DFT results

PBE0-D3(BJ) on r2SCAN+rVV10 geometries predicts that one H2 molecule in non-crystalline ZnSnO3 (remark: not checked against measurements; a learned potential made the glass; for the intact gas, which may also react with the glass; in some cells a lower site may be missing) has a solution energy at the most stable site (relative to the free gas, negative if bound, median of 3 cells) of 0.23 eV.
PBE0-D3(BJ) on r2SCAN+rVV10 geometries predicts that one N2 molecule in amorphous HfAl2O5 (remark: not checked against measurements; a learned potential made the glass; for the intact gas, which may also react with the glass; in some cells counted from a lower form of the glass) has a solution energy at the most stable site (relative to the free gas, negative if bound, median of 5 cells) of 0.97 eV.
r2SCAN+rVV10 predicts that one Ar atom in non-crystalline CaMgSi2O6 (remark: not checked against measurements; a learned potential made the glass) has a solution energy at the most stable site (relative to the free gas, negative if bound, median of 5 cells) of 0.65 eV and a median solution energy over 5 cells with zero-point correction (most favourable site in each, relative to the free gas, negative if bound) of 0.68 eV.
PBE0-D3(BJ) on r2SCAN+rVV10 geometries predicts that one H2 molecule in non-crystalline Na2Si2O5 (remark: not checked against measurements; a learned potential made the glass) has a solution energy at the most stable site (relative to the free gas, negative if bound, median of 5 cells) of -0.19 eV.
r2SCAN on r2SCAN+rVV10 geometries gives one CO2 molecule in non-crystalline As2Se3 (remark: not checked against measurements; a learned potential made the glass) a solution energy at the most stable site (relative to the free gas, negative if bound, median of 5 cells) of 0.06 eV.
PBE0-D3(BJ) on r2SCAN+rVV10 geometries gives one Xe atom in non-crystalline GeSe2 (remark: not checked against measurements; a learned potential made the glass; in some cells counted from a lower form of the glass) a solution energy at the most stable site (relative to the free gas, negative if bound, median of 5 cells) of -0.28 eV.
r2SCAN on r2SCAN+rVV10 geometries predicts that one H2O molecule in BSG dielectric containing four boron atoms per 15 silicon atoms (represented by Si30B8O72) (remark: not checked against measurements; the glass is a bond-switching model) has a solution energy at the most stable site (relative to the free gas, negative if bound, median of 5 cells) of -0.41 eV.